First-principles data

With GGA-PBEsol, we obtain for Cu3In4 (C2/m) a volumetric mass density of 8.013 g/cm³, a mean nearest-neighbour distance of 2.578 angstrom, an a of 7.374 angstrom, a cell length b of 4.238 angstrom, a cell parameter along the c axis of 8.968 angstrom and a conventional unit-cell parameter β of 106.0 deg.